compound  symmetry  case  method  remark  change of the net moment by a vacancy [μB]
Li2MgHfO4  P2/c  neutral O vacancy  r2SCAN meta-GGA  -  0.00
MoCu2Te4  I-42m, No. 121  neutral Cu vacancy defect  r²SCAN+rVV10  -  0.00
Rh4Zr8B19  P-3m1, No. 164  neutral Zr vacancy defect  r2SCAN meta-GGA  -  0.00
orthorhombic TiGd2O5  -  neutral O vacancy defect  r2SCAN meta-GGA  -  0.00
BiYSe3  R3m, No. 160  neutral Bi vacancy defect  r²SCAN+rVV10  -  0.00
IrKO4  I41/a, No. 88  neutral O vacancy defect  r2SCAN meta-GGA  -  0.00
SrAgSn3  I4mm  neutral Sr vacancy  r2SCAN meta-GGA  -  0.00
Sc18Co8Ga4GeSi  P4/mmm  neutral Sc vacancy  r2SCAN meta-GGA  -  2.52
Zr2TeO6  P21/c  neutral O vacancy  r2SCAN meta-GGA  -  0.00
AlNiLiBr6  R3, No. 146  neutral Al vacancy defect  r2SCAN meta-GGA  -  -3
In2Cr2Ti7N8  P-3m1  neutral In vacancy  r2SCAN meta-GGA  -  0.29
ordered Hf0.8Zr0.2N  I4/m, No. 87  neutral N vacancy defect  r2SCAN meta-GGA  -  0.00
BaSr2Nb6F20  C2/c  neutral Nb vacancy  r2SCAN meta-GGA  -  1
Sn4RhSm4  Pnma, No. 62  neutral Sn vacancy defect  r2SCAN meta-GGA  4f moments left out  0.00
trigonal hafnium molybdate  P-31c, No. 163  neutral O vacancy defect  r²SCAN+U  -  2
HfNiS2  P3m1, No. 156  neutral S vacancy defect  r2SCAN meta-GGA  -  0.00
ZnIn2SiAs4  I-4  neutral Zn vacancy  r2SCAN meta-GGA  -  0.00
Sc2InTe4  Cmcm  neutral Te vacancy  r²SCAN+rVV10  -  0.00
In2Cr2Ti4N5  P-3m1  neutral In vacancy  r2SCAN meta-GGA  -  0.31
cesium titanium trichloride (CsTiCl3)  C2/m, No. 12  neutral Ti vacancy defect  r²SCAN+U  -  0.00
Mo2Mn3NiN6  R3m, No. 160  neutral N vacancy defect  r2SCAN meta-GGA  -  0.44
ZrSm2PbO7  P4122, No. 91  neutral O vacancy defect  r2SCAN meta-GGA  4f moments left out  0.00
RbCaAu2As2  P-6m2  neutral Ca vacancy  r2SCAN meta-GGA  -  0.00
PtMnCa2Si2O10  P2/c, No. 13  neutral O vacancy defect  r2SCAN meta-GGA  -  0.00